Compound; Space group; Functional; Result
Cd2ClF3; Cmcm; r2SCAN shifted to the HSE06 gap; "real part of the refractive index for E ∥ a at 589 nm 1.62; refractive index at 589 nm for light polarized along b 1.71; real part of the refractive index for E ∥ c at 589 nm 1.69"
PmCeCs2S4; P2/m; r2SCAN+rVV10 shifted to the HSE06 gap; "refractive index at 589 nm normal to the ab plane 2.02; refractive index at 589 nm for light polarized along b 2.10; real part of the refractive index for E ∥ a at 589 nm 2.10"
Sn3SrI8; R-3m; r2SCAN+rVV10 shifted to the HSE06 gap; "index of refraction at 589 nm for light polarized perpendicular to the c-axis 2.64; real part of the refractive index for E ∥ c at 589 nm 2.57"
PbCs2Cl4; I4/mmm; r2SCAN+rVV10 shifted to the HSE06 gap; "index of refraction at 589 nm for light polarized perpendicular to the c-axis 1.87; real part of the refractive index for E ∥ c at 589 nm 1.80"
IrHgRbF6; P312; r2SCAN shifted to the HSE06 gap; "index of refraction at 589 nm for light polarized perpendicular to the c-axis 2.19; real part of the refractive index for E ∥ c at 589 nm 1.55"
TaAc3O7; Cmcm; r2SCAN shifted to the HSE06 gap; "real part of the refractive index for E ∥ a at 589 nm 2.07; refractive index at 589 nm for light polarized along b 2.05; real part of the refractive index for E ∥ c at 589 nm 2.04"
C10H22CoN4O16P4; P-1; r2SCAN+U+rVV10 shifted to the HSE06 gap; "principal refractive index at 589 nm (36° from a) 1.58; index of refraction at 589 nm for light polarized 30° from the c-axis 1.70; refractive index n at 47° from [010] (λ = 589 nm) 1.72"
C2H6MnO6; P2_1/c; r2SCAN+U+rVV10 shifted to the HSE06 gap; "refractive index at 589 nm for light polarized along b 1.53; index of refraction at 589 nm for light polarized 43° from the c-axis 1.53; principal refractive index at 589 nm (35° from a) 1.61"
C6H2N6O2; P21/c; r2SCAN+rVV10 shifted to the HSE06 gap; "index of refraction at 589 nm for light polarized 32° from the c-axis 1.74; refractive index at 589 nm for light polarized along b 1.93; principal refractive index at 589 nm (42° from a) 2.12"
Cs3GaAs2; P21/c; r2SCAN+rVV10 shifted to the HSE06 gap; "principal refractive index at 589 nm (14° from a) 2.48; refractive index at 589 nm for light polarized along b 3.14; index of refraction at 589 nm for light polarized 23° from the c-axis 3.34"
Pa2BaNa2O7; I4/mmm; r2SCAN shifted to the HSE06 gap + SOC; "index of refraction at 589 nm for light polarized perpendicular to the c-axis 1.89; real part of the refractive index for E ∥ c at 589 nm 1.93"
OsK2F6; P-3m1; r2SCAN shifted to the HSE06 gap; "index of refraction at 589 nm for light polarized perpendicular to the c-axis 1.60; real part of the refractive index for E ∥ c at 589 nm 1.55"
IrLiF6; R-3; r2SCAN shifted to the HSE06 gap; "index of refraction at 589 nm for light polarized perpendicular to the c-axis 1.49; real part of the refractive index for E ∥ c at 589 nm 1.69"
caesium metagermanate; P2_1/c; r2SCAN shifted to the HSE06 gap; "refractive index at 589 nm for light polarized along b 1.69; index of refraction at 589 nm for light polarized 33° from the c-axis 1.69; principal refractive index at 589 nm (15° from a) 1.71"
RbBi(SO4)2; R-3; r2SCAN shifted to the HSE06 gap; "index of refraction at 589 nm for light polarized perpendicular to the c-axis 1.74; real part of the refractive index for E ∥ c at 589 nm 1.76"
Rb2CdCr2O8·2H2O; P-1; r2SCAN shifted to the HSE06 gap; "refractive index n at 13° from [010] (λ = 589 nm) 1.87; index of refraction at 589 nm for light polarized 33° from the c-axis 1.90; principal refractive index at 589 nm (33° from a) 1.92"
Si19Te8; R3c; r2SCAN shifted to the HSE06 gap; "index of refraction at 589 nm for light polarized perpendicular to the c-axis 6.08; real part of the refractive index for E ∥ c at 589 nm 5.74"
Co(NH3)3(CN)3; R-3; r2SCAN+rVV10 shifted to the HSE06 gap; "index of refraction at 589 nm for light polarized perpendicular to the c-axis 1.67; real part of the refractive index for E ∥ c at 589 nm 1.68"
PuH2Br6; C2/c; r2SCAN+rVV10 shifted to the HSE06 gap; "index of refraction at 589 nm for light polarized 48° from the c-axis 2.13; principal refractive index at 589 nm (41° from a) 2.23; refractive index at 589 nm for light polarized along b 2.40"
La3O4At; P4/mmm; r2SCAN shifted to the HSE06 gap + SOC; "index of refraction at 589 nm for light polarized perpendicular to the c-axis 2.25; real part of the refractive index for E ∥ c at 589 nm 2.11"
C8H15N5O8; P-1; r2SCAN+rVV10 shifted to the HSE06 gap; "refractive index n at 31° from [010] (λ = 589 nm) 1.48; principal refractive index at 589 nm (41° from a) 1.71; index of refraction at 589 nm for light polarized 26° from the c-axis 1.76"
Mo2Se3S; P-6m2; r2SCAN+rVV10 shifted to the HSE06 gap; "index of refraction at 589 nm for light polarized perpendicular to the c-axis 4.92; real part of the refractive index for E ∥ c at 589 nm 3.46"
SnCdMgF6; P312; r2SCAN shifted to the HSE06 gap; "index of refraction at 589 nm for light polarized perpendicular to the c-axis 1.68; real part of the refractive index for E ∥ c at 589 nm 1.67"
UTlO3Cl; P2_1/m; r2SCAN shifted to the HSE06 gap + SOC; "index of refraction at 589 nm for light polarized 35° from the c-axis 2.05; principal refractive index at 589 nm (20° from a) 2.11; refractive index at 589 nm for light polarized along b 2.17"